RPBE gives Cl replacing Sc at the Σ11(113)[1-10] symmetric tilt GB of L1_2-Al3Sc (one solute per 1.11 nm² of boundary area) (remark: not checked against measurements) a segregation energy from a substitutional site in bulk Al3Sc (negative if bound) (most stable site) of -1.42 eV.